DFT results

* Na2SiO3 (Cmc21, #36): SCAN formation energy -2.6 eV per atom; vs experiment: formation enthalpy -1554.9 kJ/mol (298 K)
* Ge2SiP4 (P-42m, #111): r2SCAN+rVV10 formation energy 0.0 eV per atom
* Sr12Co4MnGa6IrAs6O18 (C222): r²SCAN formation energy -2.1 eV per atom
* Ta2Hf2Pd7Se12 (C2/m, #12), non-spin-polarized: r2SCAN+rVV10 formation energy -0.7 eV per atom
* Ga5BaSi3 (P1, #1): r²SCAN formation energy -0.2 eV per atom
* In2CuNiCo2Ti2 (P-4m2, #115): GGA-PBEsol formation energy -0.3 eV per atom
* NbFeAgLiO5 (Cmc21, #36): r²SCAN formation energy -2.0 eV per atom
* CrTi3C (Cmcm, #63): r²SCAN formation energy -0.3 eV per atom